DFT results

We ran LDA on AgSO4(1 0 0) (space group I-4, #82) (11.7 Å film) and found that its density of states N(E) averaged over approximately EF ± 0.2 eV is 0.629 states/eV per atom.
We ran r²SCAN on the (1 0 1) facet of EuFe2Si2 (europium iron silicide) (space group I4/mmm, #139) (7.3 Å film) and found that its density of states N(E) averaged over approximately EF ± 0.2 eV is 0.879 states/eV per atom, its spin polarisation near the Fermi level is 40.22 % and its largest single-site spin moment (m_max) is 6.375 Bohr magnetons.
We ran HSE06 on the (10-10) facet of Sc2TiB6 (scandium titanium boride) (space group P6/mmm, #191) (9.3 Å film) and found that its density of states N(E) averaged over approximately EF ± 0.2 eV is 0.226 states/eV per atom.
We ran SOGGA on intermetallic WFe2Ni(1 0 0) (space group I-4m2, #119) (5.4 Å film) and found that its density of states N(E) averaged over approximately EF ± 0.2 eV is 1.207 states/eV per atom, its spin polarisation near the Fermi level is -30.06 % and its largest single-site spin moment (m_max) is 2.710 Bohr magnetons.
We ran HSEsol on intermetallic Ti2TaMo3(11-20) (space group P3m1, #156) (4.5 Å film) and found that its density of states N(E) averaged over approximately EF ± 0.2 eV is 1.223 states/eV per atom.
When LaNi2In (space group P63/mmc) is calculated with GAM, the density of states N(E) averaged over approximately EF ± 0.2 eV is 0.824 states/eV per atom.
We ran r²SCAN on the (1 1 1) facet of Ti6Al2C (titanium aluminum carbide) (space group Fm-3m, #225) (4.7 Å film) and found that its density of states N(E) averaged over approximately EF ± 0.2 eV is 0.712 states/eV per atom, its spin polarisation near the Fermi level is 23.78 % and its largest single-site spin moment (m_max) is 0.854 Bohr magnetons.
We ran HSE06 on CaAlSi (calcium aluminum silicide) (space group I41md, #109) and found that its density of states N(E) averaged over approximately EF ± 0.2 eV is 0.263 states/eV per atom.
When a slab model of the (100) surface of NiCaPN (about 7 Å thick (on the ordered crystal's own axes)) is calculated with SCAN+rVV10, the density of states N(E) averaged over approximately EF ± 0.2 eV is 0.404 states/eV per atom.
When intermetallic MgScZr2(1 1 0) (space group P4mm, #99) (11.1 Å film) is calculated with PBEsol, the density of states N(E) averaged over approximately EF ± 0.2 eV is 1.510 states/eV per atom.
When a (001) film of Co2Ni (about 10 Å thick ({100} on the underlying cubic axes), with Ru for the outermost Co) is calculated with r²SCAN (remark: doubtful), the density of states N(E) averaged over approximately EF ± 0.2 eV is 0.889 states/eV per atom and the spin polarisation near the Fermi level is -65.58 %.
When intermetallic Au6In2Sn (space group C2/m, #12) is calculated with LDA, the density of states N(E) averaged over approximately EF ± 0.2 eV is 0.311 states/eV per atom.